Computed values

compound, functional, remark, energy of the defect at the boundary minus that of the same defect in bulk RuAl [eV]
diffusion of the pair of substitutional S and a vacancy on Ru sites along the Σ5 (210)[001] symmetric tilt grain boundary in CsCl-type RuAl, DFT-r2SCAN, "not checked against measurements; the defect's lowest form includes an antisite, and might come apart", -1.93